First-principles data

r2SCANh gives rhombohedral Hg8Zn7CrO16 (space group #166) a D_calc of 9.29 g/cm³ and a decomposition energy (negative if stable) of 107 meV per atom.
hybrid DFT (HSE06) gives hexagonal SrGaAsO (space group #186) a theoretical bandgap energy of 2.23 eV.
DFT (r2SCAN) gives the (11-23) surface of Ba2Pd17 (space group R-3m) an E_surf of 1.33 J m⁻².
DFT (r2SCAN) predicts that tetragonal Zr2NbSi2(201) (space group #127) has an E_surf of 2.17 J m⁻².
DFT (r2SCAN) predicts that tetragonal CaRh2Ge2 (space group #139) has a formation energy per atom of -0.87 eV per atom.
r2SCAN+rVV10 predicts that hexagonal Sc5Ge3(10-12) (space group #193) has an E_surf of 1.54 J m⁻².
DFT (r2SCAN) gives orthorhombic La3Cu4Sn4(010) (space group #71) an E_surf of 1.03 J m⁻².
DFT (r2SCAN) gives hexagonal Zr5Sn4(11-22) (space group #193) a vacuum work function of 4.09 eV.